Simulation summary

According to HSE, the Cd-Fe pair (CdGa–FeGa) in wurtzite gallium nitride (P6$_{3}$mc, hexagonal) (charge -1, spin 5/2, about Cs symmetry, nucleus: Ga with 4 N at 1.94 to 1.95 Å, 3.17 Å from the atom with the most spin, mean of 2 alike, the higher in isotropic coupling's size of 2 such) (remark: the isotropic part lacks core polarization) has a principal ⁶⁹Ga hyperfine value (smallest in size) of 5.06 MHz, a principal ⁶⁹Ga hyperfine value (middle in size) of 5.85 MHz and a principal ⁶⁹Ga hyperfine value (largest in size) of 8.07 MHz. At the HSE level, substitutional W on the Ga site (WGa) in beta-gallium oxide (charge +1, spin 1, on the Ga site with 6 O at a mean 2.00 Å, about C1 symmetry, nucleus: Ga with 6 O at 1.92 to 2.08 Å, 3.1 Å from the atom with the most spin) (remark: the isotropic part lacks core polarization) shows a principal ⁶⁹Ga hyperfine value (smallest in size) of 106 MHz, a principal ⁶⁹Ga hyperfine value (middle in size) of 107 MHz and a principal ⁶⁹Ga hyperfine value (largest in size) of 112 MHz. At the HSE level, the N-Sn pair (NAs–SnGa) in zinc-blende gallium arsenide (F$\bar{4}$3m, cubic) (charge 0, spin 1/2, about C3v symmetry, nucleus: Ga with 1 N at 2.03 Å and 3 As at 2.47 to 2.52 Å, 2.03 Å from the atom with the most spin, mean of 3 alike) (remark: the isotropic part lacks core polarization) shows a principal ⁶⁹Ga hyperfine value (smallest in size) of 26.4 MHz, a principal ⁶⁹Ga hyperfine value (middle in size) of 26.5 MHz and a principal ⁶⁹Ga hyperfine value (largest in size) of 37.1 MHz. At the HSE level, the O-vacancy pair (OP–VGa) in zinc-blende gallium phosphide (F$\bar{4}$3m, cubic) (charge 0, spin 1, about C3v symmetry, nucleus: Ga with 4 P at 2.34 to 2.37 Å, 2.34 Å from the atom with the most spin, mean of 3 alike) (remark: the isotropic part lacks core polarization) shows a principal ⁶⁹Ga hyperfine value (smallest in size) of -21.7 MHz, a principal ⁶⁹Ga hyperfine value (middle in size) of -23.6 MHz and a principal ⁶⁹Ga hyperfine value (largest in size) of -24.9 MHz.